| compound | symmetry | system | theory | calculated band gap Eg [eV] |
|---|---|---|---|---|
| In2GaAlN4 | Cm | +2% biaxial strain in the (001) plane | HSE06@PBE | 1.6 |
| PbTiO3 | R3m | - | LDA (VWN) | 2.1 |
| monoclinic AlB4N3As2 | Cm, No. 8 | - | r2SCAN+D3(BJ) | 0.9 |
| cubic Mg4TeO7 | F-43m, No. 216 | -3.6% (001) biaxial strain, out-of-plane dimension fixed | HSE06@PBE | 2.9 |